Calculated properties

Within optB88-vdW on rev-vdW-DF2 geometries, an ordered monolayer of the thiol C4H10S (R-SH → RS* + ½ H2, R = butyl) on bare Cu(111) surface (remark: not checked against measurements; without the metal adatoms that real thiolates bind; a small difference, which magnifies errors) is found to have a differential reaction energy per molecule from 3.64 to 4.55 molecules/nm² (negative = favorable) of -1.5 eV and a differential reaction energy per molecule from 4.55 to 5.21 molecules/nm² (negative = favorable) of -1.3 eV.